Simulation summary

Task: estimate the r²SCAN result for Mg3Pd7 (C2/m).
Answer: Im ε_inter at ħω = 3 eV 9.9 and Im ε_inter at ħω = 5 eV 4.9

Q: What does r2SCAN+rVV10 give for La2YCBi (P4/mmm)?
A: The Im ε_inter at ħω = 3 eV is 12 and the Im ε_inter at ħω = 5 eV is 7.5.

Task: estimate the r²SCAN result for ScMgRhAu (F-43m).
Answer: Im ε_inter at ħω = 0.5 eV 75, Im ε_inter at ħω = 0.75 eV 25, Im ε_inter at ħω = 1 eV 9.1, Im ε_inter at ħω = 1.25 eV 6.4, Im ε_inter at ħω = 1.5 eV 7.4 and Im ε_inter at ħω = 2 eV 5.9

Task: estimate the r²SCAN result for Sr2PdAuN (P4/mmm).
Answer: Im ε_inter at ħω = 3 eV 11 and Im ε_inter at ħω = 5 eV 4.0

Task: estimate the r²SCAN result for Co2RuGaC (P4/mmm).
Answer: Im ε_inter at ħω = 0.5 eV 29, Im ε_inter at ħω = 0.75 eV 20, Im ε_inter at ħω = 1 eV 22, Im ε_inter at ħω = 1.25 eV 28, Im ε_inter at ħω = 1.5 eV 37 and Im ε_inter at ħω = 2 eV 23

Task: estimate the r²SCAN result for RhZnIn (Cmcm).
Answer: Im ε_inter at ħω = 3 eV 12 and Im ε_inter at ħω = 5 eV 10

Q: What does r²SCAN give for Ca4MgIn (C2/m)?
A: The Im ε_inter at ħω = 3 eV is 4.2 and the Im ε_inter at ħω = 5 eV is 2.6.

Task: estimate the r²SCAN result for NbNi4Rh (F-43m).
Answer: Im ε_inter at ħω = 0.5 eV 107, Im ε_inter at ħω = 0.75 eV 99, Im ε_inter at ħω = 1 eV 58, Im ε_inter at ħω = 1.25 eV 45, Im ε_inter at ħω = 1.5 eV 46 and Im ε_inter at ħω = 2 eV 33